First-principles data

Q: What does HSE give for a (112̄0)-oriented surface of Ag₂SrTe₂ (space group P3̄m1) (13.9-Å-thick slab)?
A: The CBM depth below vacuum is 2.92 eV.

Q: What does HSE give for a (100)-oriented surface of NiTlO₃ (space group Pnma) (5.3-Å-thick slab)?
A: The net magnetic moment μ is 0.20 μ_B/atom.